- Ge2SbPTe6 (Pm): r²SCAN+rVV10 enthalpy of formation 0.0 eV atom⁻¹
- Pt2PdIn4 (R-3m, no. 166): DFT (LDA) (remark: doubtful: it includes the strain energy of another functional's geometry) enthalpy of formation -0.4 eV atom⁻¹
- CrPt5 (P4/mmm, no. 123): DFT-HSE06 (remark: doubtful: it includes the strain energy of another functional's geometry) enthalpy of formation -0.2 eV atom⁻¹
- Ag21AlSn2 (Immm, no. 71): MACE-MPA-0 (machine-learned potential) enthalpy of formation 0.0 eV atom⁻¹
- Sr2HfTiO6 (I4/m, no. 87): SevenNet-0 (machine-learned potential) enthalpy of formation -3.3 eV atom⁻¹
- Ti4NbMo3Fe4 (P2/m): DFT-r2SCAN enthalpy of formation 0.1 eV atom⁻¹
- K3Ag3As2 (R-3m, no. 166): DFT-r2SCAN enthalpy of formation -0.4 eV atom⁻¹
- Cs3RbGe2Cl6Br2 (Amm2, no. 38): PET-OMAD-S (machine-learned potential) enthalpy of formation -1.5 eV atom⁻¹